Calculated properties

Y2PtTe (yttrium platinum telluride) [#166] was studied in DFT (PBEsol), where its room-temperature resistivity equals 55.0 μΩ·cm.